Within PBEsol, Ti2GeSi3 in C222 (+1.5% uniaxial strain along [001], other dimensions held) (remark: doubtful: the average over energy may be far from the value at the Fermi level itself, and can even change the other way) is found to have a density of states within about 0.4 eV of the Fermi energy of 0.371 states/eV per atom.

Within PBE, Nb2ZrGeO8 in #25 is found to have a density of states within about 0.4 eV of the Fermi energy of 0.407 states/eV per atom.